DFT results

At the SCAN level, TaNb3P4 (space group Pmm2) (+1.2% biaxial strain in the (010) plane) (remark: doubtful: the k-mesh, or the interpolation on it, may be too coarse) shows a density of electronic states g(E) within roughly 0.2 eV on either side of the Fermi level of 0.118 states/eV per atom. At the optB86b-vdW level, TiCo (space group Pm$\bar{3}$m, cubic) shows a density of electronic states g(E) within roughly 0.2 eV on either side of the Fermi level of 1.205 states/eV per atom, a ⟨v$_F$⟩ of 3.133 10⁵ m/s, a spin polarisation in the vicinity of the Fermi level of 8.85 % and a largest local magnetic moment (spin contribution) of 0.714 Bohr magnetons. At the DFT (PBEsol) level, delta-Pd$_2$Al$_3$ (-3% equibiaxial strain in (11$\bar{2}$0)) shows a density of electronic states g(E) within roughly 0.2 eV on either side of the Fermi level of 0.235 states/eV per atom and a mean in-plane normal stress in the tension-positive convention of -9.324 GPa. According to DFT (PBE), Mn2NiAuBi2 (space group R3m) has a density of electronic states g(E) within roughly 0.2 eV on either side of the Fermi level of 0.245 states/eV per atom, a spin polarisation in the vicinity of the Fermi level of 46.10 % and a largest local magnetic moment (spin contribution) of 4.092 Bohr magnetons.